First-principles data

compound; symmetry; case; method; result
C12H24INaO6; R-3, no. 148; (01-12) slab, 2 H (out of H3C) termination above H (out of H2C2O), C, C (out of HC), H and NaO2I and, on the other side, H termination above H, H (out of HC), HC2O (out of H2C2O), O, H, HC (out of H3C) and H; r²SCAN+rVV10; "mean surface excess energy per unit area 0.24 J/m2; energy of occupied surface states above the valence band maximum 0.48 eV; bulk CBM minus lowest unoccupied surface-state energy 0.68 eV; mean tensile surface stress τ (in-plane average) 0.2 N/m"
C2H10F10N2Np2; C2/c, no. 15; (100) slab, F termination above 2 F and, on the other side, H termination above F; r²SCAN+rVV10; "mean surface excess energy per unit area 0.60 J/m2; bulk CBM minus lowest unoccupied surface-state energy 0.18 eV; mean tensile surface stress τ (in-plane average) 0.8 N/m"
Hf2Co3Si4; Pbcn; (100) surface, ending in Co over Si and, on the other side, ending in Si over Hf; r2SCAN; "mean surface excess energy per unit area 2.45 J/m2; mean tensile surface stress τ (in-plane average) 1.7 N/m"
CdGeAsP; I212121; (110) surface, ending in P over CdGe and, on the other side, ending in As over CdGe; r2SCAN; "mean surface excess energy per unit area 0.64 J/m2; mean tensile surface stress τ (in-plane average) 0.8 N/m"
La3Te4; I-43d; (100) surface, ending in La over 2 Te and, on the other side, ending in 2 Te over 2 La; r²SCAN+rVV10; "mean surface excess energy per unit area 0.75 J/m2; mean tensile surface stress τ (in-plane average) 0.4 N/m"
HfTi2Pd4Sb4; I-42m; (101) surface, ending in half a plane of Sb over Pd; r2SCAN; "mean surface excess energy per unit area 1.29 J/m2; mean tensile surface stress τ (in-plane average) 1.2 N/m"
Ho3PrS6; P2_1/m, no. 11; (100) slab, S termination above Ho and, on the other side, S termination above Ho and S; r2SCAN; "mean surface excess energy per unit area 0.84 J/m2; mean tensile surface stress τ (in-plane average) 0.1 N/m"
TmMgGa; P-62m; (0001) surface, ending in Tm3Ga over Mg3Ga2 and, on the other side, ending in Mg3Ga2 over Tm3Ga; r2SCAN; "mean surface excess energy per unit area 1.47 J/m2; mean tensile surface stress τ (in-plane average) 0.0 N/m"
ZrSb2; Pnnm; (010) surface, ending in Sb over Sb and Zr and, on the other side, ending in Sb over Sb and 2 Zr; r2SCAN; "mean surface excess energy per unit area 0.91 J/m2; mean tensile surface stress τ (in-plane average) 1.4 N/m"
Mn3Nb5; P4/mmm, no. 123; (100) slab, Nb3Mn termination above Nb2Mn2 and, on the other side, Nb2Mn2 termination above Nb3Mn; r2SCAN; "mean surface excess energy per unit area 2.98 J/m2; mean tensile surface stress τ (in-plane average) 3.0 N/m"
In2ZrSc; P4/mmm, no. 123; (001) slab, Sc termination above In and, on the other side, In termination above Zr; r2SCAN; "mean surface excess energy per unit area 1.58 J/m2; mean tensile surface stress τ (in-plane average) -0.2 N/m"
SrTiPt2Al; I-4m2; (001) surface, ending in Sr over Pt and, on the other side, ending in Pt over TiAl; r2SCAN; "mean surface excess energy per unit area 1.21 J/m2; mean tensile surface stress τ (in-plane average) 0.6 N/m"